crystal & symmetry & functional & remark & volume [Å³ per atom] \\
\hline
monoclinic In$_{3}$Al$_{3}$Ga$_{4}$P$_{4}$Sb$_{6}$ & Cm & r2SCAN meta-GGA & - & 27.1 \\
Cu4CrFeSi2Se8 & Amm2 & r2SCAN meta-GGA & - & 21.3 \\
hexagonal SnZn$_{4}$Sc$_{3}$Si & P-6 & HSE06 hybrid DFT & - & 18.0 \\
monoclinic NiZn$_{2}$Ba$_{3}$O$_{6}$ & C2 & rigid-ion Morse (force field) & - & 17.1 \\
tetragonal Nb$_{5}$Ta$_{3}$ & P4/mmm & r2SCAN meta-GGA & - & 18.0 \\
hexagonal BiPd$_{2}$ & P-62m & GGA-PBEsol & - & 18.3 \\
monoclinic ScSr$_{2}$SbO$_{6}$ & P2$_{1}$/c & GGA-PBEsol & - & 12.9 \\
HfZrZn2Ga4 & I4/mmm & PET-OMat-S (machine-learned potential) & - & 16.8 \\
SrIr & Pnma & GGA-PBEsol & - & 27.1 \\
monoclinic Zn$_{3}$Hg$_{2}$Se$_{3}$STe & Pm & PET-OMAD-S (machine-learned potential) & - & 25.3 \\
tetragonal Al$_{2}$CuNi & P4/mmm & SevenNet-0 (machine-learned potential) & doubtful: it relaxed to a cell whose proportions differ from the given one's by over 8% & 12.8 \\
Ni6Zn2Ge & P-62m & r2SCAN meta-GGA & - & 11.4 \\
tetragonal Y$_{3}$CBi & P4/mbm & PET-OMat-S (machine-learned potential) & - & 23.8 \\
Sc2ZrTi3Nb2C8 & C2/m & PET-OMAD-S (machine-learned potential) & - & 11.1 \\
hexagonal CuYMg & P-62m & GGA-PBEsol & - & 20.6 \\
monoclinic Cu$_{2}$Au$_{5}$ & C2/c & r2SCAN meta-GGA & - & 16.0 \\
trigonal Ga$_{2}$Ag$_{2}$MgSr & P-3m1 & r2SCAN meta-GGA & - & 21.9 \\
HfZrO & P2/m & r²SCAN+rVV10 & - & 15.4 \\
tetragonal Zn$_{4}$PdPt$_{5}$ & P4/mmm & r2SCAN meta-GGA & - & 14.4 \\
hexagonal AgGdMg & P-62m & r2SCAN meta-GGA & not the ground state; doubtful: it relaxed to a cell whose proportions differ from the given one's by over 8% & 23.9 \\
Ta3Pt4 & I4/mmm & GGA-PBEsol & - & 16.2 \\
CsMgP & P4/nmm & r2SCAN meta-GGA & - & 29.2 \\
InAl2As2Sb & Cm & HSE06 hybrid DFT & - & 26.6 \\
monoclinic Al$_{3}$InP$_{2}$Sb$_{2}$ & C2 & GGA-PBEsol & - & 25.6 \\
SrBi2O4 & R-3m & rVV10 & - & 19.8 \\
hexagonal Ga$_{6}$Pt$_{3}$NiLa & P-6m2 & SevenNet-0 (machine-learned potential) & - & 17.2 \\
monoclinic Ag$_{4}$SrBa$_{3}$As$_{2}$Sb$_{2}$ & Cm & MACE-MPA-0 (machine-learned potential) & - & 29.4 \\
cubic ZrAg$_{3}$NaSe$_{4}$ & P-43m & r2SCAN meta-GGA & - & 28.0 \\
ZrMo3C2N2 & C2/m & r2SCAN meta-GGA & - & 10.9 \\
monoclinic Pt$_{3}$S$_{2}$Se$_{2}$Te$_{2}$ & C2/m & GGA-PBEsol & - & 22.0 \\
Sr2Pd2Ag & P4/mbm & r2SCAN meta-GGA & - & 24.7 \\
tetragonal W$_{4}$VNb$_{5}$ & P4/mmm & MACE-MPA-0 (machine-learned potential) & - & 16.9 \\